Calculated properties

Sr<sub>2</sub>Nb<sub>5</sub>O<sub>9</sub> (100) surface (space group No. 123), top layer Nb<sub>4</sub>O<sub>5</sub>, then Sr<sub>2</sub>NbO<sub>4</sub>; DFT (r2SCAN); work function Φ: 2.82 eV
Y<sub>4</sub>PdAu<sub>3</sub> (011) surface (space group No. 25), top layer half a layer of Au, then Au and Y; DFT (r2SCAN); work function Φ: 3.57 eV
NbRu (space group P4/mmm), (001) surface, ending in half a plane of Ru over Nb; DFT (r2SCAN); work function Φ: 3.95 eV
CaNi<sub>2</sub>Si (10-10) surface (space group No. 194), top layer half a layer of CaNi<sub>2</sub>, then 2 Si; DFT (r2SCAN); work function Φ: 3.59 eV
LaRhP (101) surface (space group No. 109), top layer La, then Rh; DFT (r2SCAN); work function Φ: 2.42 eV
LaCoC<sub>2</sub> (110) surface (space group No. 9), top layer half a layer of La, then La and C; DFT (r2SCAN); work function Φ: 2.52 eV
T′-La<sub>2</sub>PdO<sub>4</sub> (101) surface, top layer half a layer of PdO, then O; DFT (r2SCAN); work function Φ: 4.76 eV
MnFe<sub>4</sub>B<sub>2</sub>P (110) surface (space group No. 140), top layer half a layer of Fe, then Mn<sub>2</sub>P<sub>2</sub>; DFT (r2SCAN); work function Φ: 4.24 eV
Li<sub>2</sub>MgIr (111) surface (space group No. 215), top layer half a layer of Li, then LiMg<sub>3</sub>; DFT (r2SCAN); work function Φ: 3.26 eV
Ta<sub>6</sub>C<sub>3</sub>N (01-12) surface (space group No. 146), top layer 2 Ta, then 2 C; DFT (r2SCAN); work function Φ: 3.67 eV
TmMn<sub>2</sub> (10-11) surface (space group No. 194), top layer half a layer of Mn, then Tm; DFT (r2SCAN); work function Φ: 2.91 eV
B20-type manganese monogermanide (110) surface, top layer Ge, then MnGe; DFT (r2SCAN); work function Φ: 4.68 eV
Co4Ni (space group I4/m), (121) surface, ending in Co4Ni over Co4Ni; DFT (r2SCAN); work function Φ: 4.98 eV
Hf<sub>2</sub>Ta<sub>2</sub>C<sub>3</sub> (001) surface (space group No. 12), top layer Hf, then C; DFT (r2SCAN); work function Φ: 3.25 eV
Yb<sub>3</sub>Cu<sub>4</sub>Ge<sub>4</sub> (001) surface (space group No. 71), top layer Yb, then 2 Cu; DFT (r2SCAN); work function Φ: 2.72 eV
Ag<sub>3</sub>SbTe<sub>4</sub> (100) surface (space group No. 12), top layer AgSbTe<sub>2</sub>, then Ag<sub>2</sub>Te<sub>2</sub>; r2SCAN+rVV10; work function Φ: 4.82 eV
scandium digermanide (010) surface (space group No. 63), top layer 2 Ge, then Sc; DFT (r2SCAN); work function Φ: 5.08 eV
SmPdGa (space group Pnma), (100) surface, ending in Sm over Ga; DFT (r2SCAN); work function Φ: 2.68 eV
Fe<sub>3</sub>AlGe (0001) surface (space group No. 166), top layer 2 Ge, then Fe<sub>3</sub>Al; DFT (r2SCAN); work function Φ: 5.11 eV
ordered Ba<sub>0.75</sub>Sr<sub>0.05</sub>Ca<sub>0.2</sub> (001) surface (space group No. 123), top layer half a layer of BaSr, then 2 Ba; DFT (r2SCAN); work function Φ: 2.45 eV
Ba2PdO2F2 (space group I4/mmm), (101) surface, ending in F over Ba; DFT (r2SCAN); work function Φ: 3.28 eV
IrSiTe (001) surface (space group No. 14), top layer Te, then Si; DFT (r2SCAN); work function Φ: 4.67 eV
dysprosium monoantimonide (111) surface (space group No. 225), top layer half a layer of Sb, then Dy; r2SCAN+rVV10; work function Φ: 5.11 eV
Zr8Si (space group I4/mmm), (110) surface, ending in Zr over 2 Zr; DFT (r2SCAN); work function Φ: 3.99 eV
Ho<sub>2</sub>CuGe<sub>6</sub> (011) surface (space group No. 38), top layer Ge, then Ge and Cu; DFT (r2SCAN); work function Φ: 4.48 eV
Ba<sub>3</sub>Al<sub>2</sub>Ge<sub>2</sub> (011) surface (space group No. 71), top layer Ba, then Ba and Ge; DFT (r2SCAN); work function Φ: 2.48 eV
YAgSi (0001) surface (space group No. 189), top layer Ag<sub>3</sub>Si<sub>2</sub>, then Y<sub>3</sub>Si; DFT (r2SCAN); work function Φ: 4.80 eV
La<sub>6</sub>AsTe<sub>3</sub>S<sub>2</sub> (131) surface (space group No. 12), top layer 3 La, then AsTe<sub>3</sub>S<sub>2</sub>; r2SCAN+rVV10; work function Φ: 2.64 eV
Ho5Mg24 (space group I-43m), (100) surface, ending in half a plane of Mg over Ho; DFT (r2SCAN); work function Φ: 3.17 eV
SrSn3Se4 (space group Cmmm), (010) surface, ending in SrSnSe2 over Sn2Se2; r2SCAN+rVV10; work function Φ: 2.85 eV
Co<sub>2</sub>Pt (001) surface (space group No. 12), top layer Pt, then Co; DFT (r2SCAN); work function Φ: 4.64 eV
Ni2ZrSn (space group Fm-3m), (110) surface, ending in Ni2ZrSn over Ni2ZrSn; DFT (r2SCAN); work function Φ: 4.04 eV